Simulation summary

At the r2SCAN level, the recoil ejection of O from the surface of pristine (-111) facet of m-HfO2 (primary knock-on atom O in the topmost position, 2 O–Hf bonds to the slab, directed along the normal toward vacuum, 1.31 nm² cell, 0 K) shows a mean length of its O-Hf bonds to the surface (before the kick) of 1.96 Å, an initial Bader charge of the O recoil atom of -1.20 e and a mean partial charge from Bader analysis on the hafnium attached to it before momentum transfer of 2.60 e.